| compound | case | method | electron affinity [eV] |
|---|---|---|---|
| InB2N3 | sheet, +1.5% uniaxial strain in its plane, at right angles to a shortest lattice vector | LAK | 1.81 |